PBEsol ΔSCF on r2SCAN+rVV10 geometries predicts that a surface Mo atom (bonded to 10 Mo, and to 2 Cl of the adsorbate; 0.1 Å above the adsorbate-free surface's top heavy atom) beside the adsorbed product of the step SiH2Cl* → SiH2* + Cl* (earlier: SiH2Cl2 dissociates at its bond to Cl) on bare Mo(110) (coverage 0.89 per nm²) (remark: its lab check passed, but had no case like this; the product may have lower forms) has a core-level Mo 3d5/2 binding energy (from the Fermi level, calibrated to one measured line) of 227.83 eV and a core-level Mo 3d5/2 binding-energy shift (relative to the substrate's own line) of -0.06 eV.